| Compound | Space group | Case | Functional | Result |
|---|---|---|---|---|
| rhombohedral Cu3InO2 | #166 | - | HSE12s+SOC | calculated band gap 0.00 eV |
| orthorhombic MoNi | #51 | - | HSE06 hybrid DFT | volume 12.7 Å³/atom |
| rhombohedral ordered Sc0.5In0.5N | #160 | (0001)-plane biaxial strain: -0.5% | DD-RSH-CAM | calculated band gap 2.34 eV |
| tetragonal AgAlSe4Si | #82 | - | MACE-MPA-0 (machine-learned potential) | lowest optical phonon at the zone centre (negative if imaginary) 44.50 cm⁻¹ |